DFT results

[r2SCAN+rVV10] F-terminated wurtzite ZnO(10-10) with 11.9 F/nm², ligand transfer F* + SiHCl(CH3)2 → Cl* + SiHF(CH3)2, which hands Cl to a top Zn atom (originally bonded to 4 F and 1 O), simulation cell with a 1.34 nm² cross-section parallel to the surface (remark: the surface is metastable, as it has a lower form): r(Cl–Zn) for the newly formed bond, product = 2.29 Å